Simulation summary

Si-I, As at a substitutional site next to a Si vacancy (As(Si)–V(Si)), charge 0, spin 1/2, about Cs symmetry, nucleus: Si with 4 Si at 2.36 Å, 3.82 Å from the atom with the most spin; r2SCAN on HSE06 geometries (remark: the isotropic part lacks core polarization); ²⁹Si isotropic hyperfine coupling constant: -29.3 MHz; anisotropic ²⁹Si hyperfine constant b (A∥ = a + 2b): -4.88 MHz